DFT results

Calculations on a (100) slab of Fe2NiGa [I4/mmm] (t_film = 3.5 Å) with r²SCAN yield a work function of 4.36 eV.
With HSE, we obtain for a (100) slab of SrZnO2 [Pnma] (t_film = 5.8 Å) (remark: doubtful: the cells may differ in a second way, such as a distortion that only some of them made, so their differences needn't come from the stated change) a surface energy of 0.98 J/m2.
With GGA-PBEsol, we obtain for InAl5N3As3 [Cm] a formation energy of -0.46 eV/atom.
Calculations on substitutional As on the Bi site in BiBO3 [P21/c] (1 of 8 replaced) with HSE yield a calculated widest gap near the Fermi level of 4.547 eV and a calculated gap between filled and empty levels of 4.547 eV.
With SevenNet-l3i5 (machine-learned potential), we obtain for Zr3CoSi2 [Pnma] a bulk modulus of 140 GPa.
With AM05, we obtain for Mn2Rh3Ge [P-3m1] a density of states within about 0.4 eV of the Fermi level of 0.420 states/eV per atom, a spin polarisation near the Fermi level of 38.60 % and a largest spin moment on one atom of 3.587 μB.
With HSE, we obtain for a (100) slab of Ba2Sr3Ca4 [C2/m] (t_film = 8.3 Å) (remark: doubtful: it includes the strain energy of another functional's geometry) a surface energy of 0.43 J/m2.
With PET-OMAD-S (machine-learned potential), we obtain for Ti3Sn [I4/mmm] a formation energy of -0.33 eV/atom.
With HSE, we obtain for a (010) slab of Ag2HgSiSeTe3 [Cm] (t_film = 13.1 Å) a mean distance to the nearest neighbour of 2.512 Å, a distance between the film's outermost nuclei of 13.09 Å and a shortest distance between two atoms of 2.263 Å.
Calculations on a sheet of SnSb3Te6 [Cm] (1 layer) with r2SCAN+SOC yield a calculated band gap of 0.00 eV.
Calculations on Mg2PtAg3 [P2/m] with MACE-MPA-0 (machine-learned potential) yield a volume of 17.6 Å³/atom.
With HSE, we obtain for the (11-20) surface of Y3C [R-3m] (7.1 Å film) a calculated band gap of 0.00 eV.
With r2SCAN+rVV10, we obtain for Se substituting for S in GeS2 [P42/nmc] (1 in 16) a substitution energy of 0.32 eV.
Calculations on substitutional Zr on the Hf site (site 2 of 2) in SrHf3As4 [P63/mmc] (1 of 18 replaced) with SG4 yield a density of states within about 0.4 eV of the Fermi level of 0.363 states/eV per atom.
With DFT-LDA, we obtain for a (100) slab of Zr2CoNi [P21/m] (t_film = 9.8 Å) a work function of 3.95 eV.
Calculations on substitutional Pb on the Sn site in Sr2Ni4SnAs3 [P-4m2] (1 of 4 replaced) with r²SCAN yield a lattice constant a of 4.255 Å, a lattice constant c of 9.962 Å, a mean distance from the doped site to its 4 nearest neighbours of 2.578 Å and a change in volume per atom of 0.599 %.
With r²SCAN, we obtain for a (001) slab of LaIr4B4 [P42/n] (t_film = 4.0 Å) a work function of 4.52 eV.
Calculations on a (110) slab of YScRuAg [P4mm] (t_film = 4.7 Å) with GGA-PBEsol yield a work function of 3.47 eV.
Calculations on CoPt8 [I4/mmm] with PET-OMat-S (machine-learned potential) yield a volume of 15.2 Å³/atom.
Calculations on the (010) surface of Zr2CoS4 [Cm] (5.4 Å film) with HSE12s (remark: doubtful: this k-mesh is coarse for a metal) yield an electron affinity of 4.21 eV.
With r²SCAN, we obtain for a (001) slab of SrMg2Ag [Cmcm] (t_film = 8.4 Å) a work function of 3.33 eV.
With HSE12, we obtain for a (110) slab of MnPd3Al4 [P4/mmm] (t_film = 8.4 Å) a density of states within about 0.2 eV of the Fermi level of 0.273 states/eV per atom, a spin polarisation near the Fermi level of -0.13 % and a largest spin moment on one atom of 4.030 μB.
With MS1, we obtain for substitutional Sn on the Fe site in FeCu4S4 [I-42m] (1 of 4 replaced) (remark: doubtful: it includes the strain energy of another functional's geometry) a substitution energy of 1.84 eV.
Calculations on neutral interstitial Rb in RbKAlF5 [Pmmm] (32-atom supercell) with vdW-DF3-opt1 yield a calculated widest gap near the Fermi level of 6.109 eV and a calculated gap between filled and empty levels of 0.000 eV.